DFT results

PET-OMAD-S (machine-learned potential) predicts that V<sub>S</sub><sup>0</sup> in a sheet of WHfSTe<sub>3</sub> (pure-element reservoirs, 36-atom supercell) has an energy of formation of 3.3 eV.
LDA gives V<sub>Si</sub><sup>0</sup> (site 5 of 5) in SnSi<sub>5</sub> (P3m1, trigonal) (supercell size: 24 atoms, chemical potential limit: Sn-rich) (remark: doubtful: it includes the strain energy of another functional's geometry) an energy of formation of 3.2 eV.
r2SCAN predicts that Br<sub>Cl</sub> in HCdOCl (P6<sub>3</sub>mc, hexagonal) (1-in-8 replacement) has a unit-cell edge length a of 3.703 Å, a c lattice constant of 10.34 Å, an average of the 6 shortest interatomic distances from the doping site of 2.767 Å and a change in average atomic volume of 1.240 %.
LDA gives InMnPCl (R3m, rhombohedral) a magnetization M of 0.8 Bohr magnetons per atom.